DFT results

When one Ca atom on free-standing monolayer h-BN with a single B vacancy whose 3 rim atoms are replaced by O (at the transition state for passing through) is calculated with r2SCAN+rVV10, the out-of-plane distance from the centre plane of the sheet is 0.35 Å, the Bader charge of Ca is 1.49 e, the local magnetic moment on the Ca atom from Hirshfeld partitioning is 0.00 μB, the net spin moment is 0 μB, the minimum Ca–O separation is 2.17 Å and the minimum Ca–B separation is 2.30 Å.